DFT results

Q: What does r2SCAN meta-GGA give for Sb(Si) (site 2 of 3) in Fe11Si5 in Pm-3m (10% Sb)?
A: The lattice constant a is 5.586 Å, the mean distance from the doped site to its 8 nearest neighbours is 2.523 Å and the change in volume per atom is 2.797 %.

Q: What does HSE06 hybrid DFT give for a (010)-oriented surface of Ga3NP2 in Imm2 (5.5 Å film)?
A: The calculated band gap is 1.36 eV.

Task: estimate the r²SCAN+D3(BJ) result for V(Al)^0 (next to 6 Al and 6 Ti) in Ti3Mo2Al2C3 in R3m (40-atom cell, from the pure elements).
Answer: formation energy 3.41 eV

Task: estimate the HSE06 hybrid DFT result for Ba6Mg6As5PH6 in P31m.
Answer: energy of mixing from BaMgAsH and BaMgPH in the P3m1 structure 0.341 meV/atom

Task: estimate the TM result for a neutral H interstitial in Ge5Te6 in C2/m (33-atom cell, Ge-rich) (remark: doubtful: it includes the strain energy of another functional's geometry).
Answer: formation energy 0.27 eV

Task: estimate the DFT-LDA result for V(Ge)^0 (site 1 of 2) in Ge2Si5 in I-4m2 (70-atom cell) (remark: doubtful).
Answer: net spin moment of the cell 0.206 μB and largest spin moment on one atom 0.033 μB

Task: estimate the r2SCAN meta-GGA result for a (001)-oriented surface of FePd5Cu6 in Immm (5.7 Å film).
Answer: magnetic moment 0.34 μB per atom

Q: What does r²SCAN+rVV10 give for O(i)^0 in murdochite-type Mg6MnO8 (30-atom cell)?
A: The net spin moment of the cell is 6 μB and the largest spin moment on one atom is 2.825 μB.

Q: What does EV93 give for a (110)-oriented surface of ordered Mg0.5Zn0.5Hf0.5Zr0.5 in P4mm (10.9 Å film)?
A: The work function is 3.40 eV.

Task: estimate the r²SCAN+D3(BJ) result for the (100) surface of ScPd7As2 in I4/mmm (8.0 Å film).
Answer: work function 4.48 eV

Task: estimate the r2SCAN meta-GGA result for a (010)-oriented surface of Cu2O3 in Fdd2 (5.9 Å film).
Answer: ionization energy 6.98 eV

Q: What does HSE06 hybrid DFT give for Si(C) in Zr2AuC in P6_3/mmc (1 in 8)?
A: The density of states within about 0.4 eV of the Fermi level is 0.563 states/eV per atom.

Task: estimate the DFT (PBEsol) result for Er(Al) in rock-salt AlN (12.5% Er).
Answer: lattice constant a 4.170 Å, mean distance from the doped site to its 6 nearest neighbours 2.197 Å and change in volume per atom 9.556 %

Q: What does GAM give for a (100)-oriented surface of NiAg2Zn5 in I4/mmm (10.0 Å film)?
A: The work function is 4.17 eV.

Task: estimate the HSE06 hybrid DFT result for a (110)-oriented surface of ordered Hf0.5Ti1.5Pd in P4mm (6.6 Å film).
Answer: density of states within about 0.2 eV of the Fermi level 0.580 states/eV per atom

Q: What does GAM give for the (10-10) surface of Ca3PdIn3Ge2 in P-62m (18.9 Å film)?
A: The work function is 3.06 eV.

Q: What does HSE06 hybrid DFT give for a (10-10)-oriented surface of Ni3Au2CuSn6 in P-31m (12.2 Å film) (remark: doubtful: it includes the strain energy of another functional's geometry)?
A: The surface energy is 1.07 J/m².

Task: estimate the HSE06 hybrid DFT result for Zr3Mn3Ir3SiGe2 in Imm2.
Answer: hole mass (harmonic mean over directions) 0.310 m_e and energy of mixing from ZrMnIrGe and ZrMnIrSi in the F-43m structure -0.239 meV/atom

Task: estimate the r²SCAN+rVV10 result for SrCaGa4 in F-43m.
Answer: formation energy -0.47 eV per atom

Q: What does r²SCAN+D3(BJ) give for a 2D form of AgBrCl in Cm (1 layer)?
A: The cleavage energy is 0.29 J/m².

Task: estimate the PBE0 result for Ge(Sn)^0 (site 1 of 6) in Sn3Ge4 in Cm (42-atom cell).
Answer: calculated widest gap near the Fermi level 0.415 eV and calculated gap between filled and empty levels 0.415 eV

Task: estimate the r²SCAN+D3(BJ) result for a 2D form of 2H-NbTe2 (3 layers).
Answer: work function 5.26 eV

Task: estimate the DFT (PBEsol) result for a (110)-oriented surface of Pt5Cu in C2/m (8.0 Å film).
Answer: work function 5.37 eV

Q: What does r2SCAN meta-GGA give for Mo3SnS7Te in P3m1?
A: The density of states within about 0.4 eV of the Fermi level is 0.081 states/eV per atom.